YGaSn2 in No. 123 by r2SCAN meta-GGA -> plasma frequency 6.29 eV, square root of the mean-square Fermi velocity 9.71 ×10⁵ m/s, bulk resistivity × electron mean free path 13.0 ×10⁻¹⁶ Ω m², smallest intraband plasma frequency 5.17 eV, highest plasma frequency ω_p in any direction 6.78 eV, ρλ product along the best axis 11.5 ×10⁻¹⁶ Ω m²